crystal, symmetry, method, result
orthorhombic TaVB4 (tantalum vanadium boride), "Immm, no. 71", DFT (r2SCAN), "electrons per atom (filled shells, Ta 5d) 3.9; band centre from the Fermi level (filled shells, Ta 5d) -5.17 eV; electrons per atom (filled shells, V 3d) 3.9; band centre from the Fermi level (filled shells, V 3d) -3.00 eV; electrons per atom (filled shells, B 2p) 2.6; band centre from the Fermi level (filled shells, B 2p) -6.42 eV"
monoclinic Ba12Au5O2 (barium gold oxide), "C2/m, no. 12", DFT (r2SCAN), field gradient Vzz (O) -0.94 ×10²¹ V/m²; field gradient's asymmetry (O) 0.45; quadrupole coupling size (O) 0.581 MHz; highest NQR line (O) 0.168 MHz